Computed values

DFT (LDA) gives monoclinic ordered InGaMg₀.₅Cd₀.₅O₄ (space group Cm) a formation energy per atom of -2.10 eV atom⁻¹.
rVV10 gives monoclinic Al₂Ga₄As₃I₃ (space group Cm) a ρ of 4.431 g cm⁻³, a mean NN distance of 2.591 Å, a lattice parameter a of 16.22 Å, a b-axis lattice constant of 4.073 Å, a cell parameter along the c axis of 11.03 Å and an angle β between the conventional lattice vectors a and c of 105.2 deg.